Calculated properties

[r2SCAN molecular dynamics] Si(111) with an on-top H monolayer (one per top Si) in which Br replaces H at an areal density of 7.8 nm⁻², recoil ejection of SiBr from the surface, 1.15 nm² cell, 0 K, one simulation of a 16.16 eV kick along the outward normal to the whole SiBr unit, which is anchored by 3 Si-Si bonds and whose Si sits 2.23 Å below the top atom: magnetisation integrated within the SiBr group's atomic spheres at t = 81.03 fs = 0.12 μB, magnetisation integrated within the SiBr group's atomic spheres at t = 95.47 fs = 0.13 μB, magnetisation integrated within the SiBr group's atomic spheres at t = 110.36 fs = 0.18 μB